| Crystal | System | Theory | Remark | E_vac − E_CBM [eV] |
|---|---|---|---|---|
| MoSSe | sheet | optB86b-vdW | - | 4.17 |
| MgZnAsCl | sheet, +0.5% biaxial strain in its plane | HSE06 hybrid DFT | doubtful | 3.62 |
| GaGe2SbS5 | sheet, on the lattice of ScGe2SbS5 | HSE06 hybrid DFT | doubtful | 4.40 |
| SnGeSeTe | two-dimensional (2D) nanosheet | DFT-LDA | doubtful | 3.66 |
| MoS₂ | two-dimensional (2D) nanosheet, uniaxial strain of +0.75% parallel to the shortest primitive vector | PW91 | - | 4.44 |
| InS | two-dimensional (2D) nanosheet, uniaxial strain εyy = -1.5%, y in-plane and ⊥ shortest lattice vector | HSE06@PBE | - | 4.39 |
| ZrPtS₂Se₂ | two-dimensional (2D) nanosheet, uniaxial strain of +4.5% parallel to the shortest primitive vector | r2SCAN meta-GGA | doubtful | 5.34 |
| AsSbS3 | sheet | HSE06 hybrid DFT | doubtful | 4.83 |
| Sn₂Ge₂P₂IBr | two-dimensional (2D) nanosheet | DFT (PBEsol) | doubtful | 4.34 |
| ZnO | two-dimensional (2D) nanosheet, biaxial in-plane strain ε = +3% | PBE+D4+U | - | 3.58 |
| BiAsSeTe2 | sheet | PBE0@PBE | - | 4.07 |
| VMoO5 | sheet | r2SCAN meta-GGA | - | 5.50 |
| Bi₂SSeTe | two-dimensional (2D) nanosheet, biaxial in-plane strain ε = -1.5% | r2SCAN meta-GGA | doubtful | 4.43 |
| PtS2 | sheet, +1% biaxial strain in its plane | DFT (PBEsol) | - | 4.63 |
| Ga₂TeSe | two-dimensional (2D) nanosheet, uniaxial strain of +3% parallel to the shortest primitive vector | DFT (PBEsol) | doubtful | 4.60 |
| PtSe2 | sheet, +2% biaxial strain in its plane | DFT (PBE) | - | 4.45 |